[r2SCAN] Ta2N (P-3m1) (remark: not checked against measurements): area-normalized bulk ballistic conductance G_bal/A along [0001] at 300 K = 0.924 ×10¹⁵ S/m²